Computed values

Task: estimate the LAK on r2SCAN geometries result for an In atom (neighbours O at 2.08, 2.15, 2.17, 2.35 and 2.46 Å; nearest metal Ga at 2.96 Å; 2.09 Å from the defect) with the most spin in its sphere at an O vacancy (charge +1; the missing O was bonded to 2 In, 1 Ga and 1 Zn; nearest metals Ga at 2.1 Å, In at 2.1 Å, Zn at 2.6 Å, In at 2.6 Å and Zn at 3.5 Å) in amorphous InGaZnO4 of low density (4.75 g/cm³) (remark: a learned potential made the glass; this form is never the stable one in HSE06).
Answer: net s spin on the atom (in its PAW sphere) 0.066 electrons, net p spin on the atom (in its PAW sphere) 0.036 electrons and net d spin on the atom (in its PAW sphere) 0.007 electrons